According to CCSD(T)//ωB97X-D3(BJ), the gas-phase dissociation IrHF2 → IrHF + F (remark: not checked against measurements; a ground state's spin is unsure) has a D_0 of 4.76 eV.